Computed values

Q: What does ωB97M-V//ωB97X-D3(BJ) give for the gas-phase dissociation Hf(SiMe3)Cl3⁻ → Hf(SiMe3)Cl2 + Cl⁻ (remark: not checked against measurements)?
A: The dissociation energy at 0 K is 3.10 eV.